{"formula": "β-Si3N4(0001) with 6.0 NH2 and 6.0 NH per nm²", "case": "band of the bend of CH bonded to two C (mixed with the C-C stretch of CH bonded to two C; the 4th highest in wavenumber of 9 such; one mode per cell) at the reacting site after the step N-H* + SiPh(OMe)3 → N-SiPh(OMe)2* + MeOH, 1.5 nm² cell", "xc": "PBEsol", "remark": "such values missed their lab check in r2SCAN+rVV10; the product may have lower forms", "harm. freq. [cm-1]": 1065}